Formula; System; Theory; Remark; Result
isolated neutral Y–Xe diatomic system; lowest electronic state found, head-on collision, by centre-of-mass energy; scalar-relativistic LDA; not checked against measurements; "distance of closest approach at 1 eV 2.513 angstrom; distance of closest approach at 3 eV 2.258 angstrom; distance of closest approach at 10 eV 1.939 angstrom; distance of closest approach at 30 eV 1.626 angstrom; distance of closest approach at 100 eV 1.275 angstrom; distance of closest approach at 300 eV 0.971 angstrom"
an isolated pair of neutral Br and Pt atoms; lowest electronic state found, head-on collision, by centre-of-mass energy; scalar-relativistic ωB97M-V; "not checked against measurements; lacks spin-orbit coupling, which matters here"; "distance of closest approach at 1 eV 1.815 angstrom; distance of closest approach at 3 eV 1.744 angstrom; distance of closest approach at 10 eV 1.603 angstrom; distance of closest approach at 30 eV 1.411 angstrom; distance of closest approach at 100 eV 1.165 angstrom"
isolated neutral Br–Sn diatomic system; lowest electronic state found, head-on collision, by centre-of-mass energy; scalar-relativistic PBE0; not checked against measurements; "distance of closest approach at 1000 eV 0.672 angstrom; distance of closest approach at 3000 eV 0.4739 angstrom"
isolated neutral Li–Al diatomic system; lowest electronic state found, head-on collision, by centre-of-mass energy; scalar-relativistic r2SCAN; not checked against measurements; "distance of closest approach at 1 eV 1.778 angstrom; distance of closest approach at 3 eV 1.517 angstrom; distance of closest approach at 10 eV 1.138 angstrom; distance of closest approach at 30 eV 0.830 angstrom; distance of closest approach at 100 eV 0.576 angstrom; distance of closest approach at 300 eV 0.3737 angstrom"